DFT results

At the DD-PBE0 on HSE06 geometries level, a defect pair of Hf-site Ba and Hf-site Nb in monoclinic HfO₂ (charge -2, spin 1/2, about C1 symmetry, nucleus: Ba with 7 O at 2.37 to 2.59 Å, part of the defect, 3.34 Å from the atom with the most spin) (remark: the sign means little, as η is near 1) shows a ¹³⁷Ba quadrupole coupling constant CQ of -86.0 MHz.